Task: estimate the r²SCAN result for an O atom (bonded to 1 In and 2 Ga; 3.75 Å from the defect) at an O vacancy (charge 0; the missing O was bonded to 1 In and 2 Ga; nearest metals Ga at 1.3 Å, Ga at 1.8 Å, In at 2.4 Å, Ga at 3.3 Å and Ga at 3.6 Å) in amorphous In-Ga oxide (In:Ga = 1:5) (remark: such values missed their lab check; a learned potential made the glass).
Answer: ¹⁷O quadrupole coupling constant (C_Q) 4.45 MHz and electric field gradient asymmetry parameter 0.79